Computed values

We ran r2SCAN+rVV10 on a surface Si atom (bonded to Si and 2 Ge, and to Hf of the adsorbate; 0.1 Å above the adsorbate-free surface's top heavy atom) beside the adsorbed product of the step Si-H* + Hf(NMe2)4 → Si-Hf(NMe2)3* + HNMe2 on dimerized (100) surface of Si0.5Ge0.5 with (2×1) periodicity and one hydrogen atom adsorbed on each dimer atom (surface coverage 0.82 nm⁻²) (remark: one random arrangement of the alloy; the product may have lower forms) and found that its bonded Si–Si distance is 2.38 Å, its length of the shortest silicon–germanium bond is 2.42 Å, its Si-Ge bond length (max) is 2.47 Å and its bond length between surface Si and adsorbate Hf is 2.76 Å.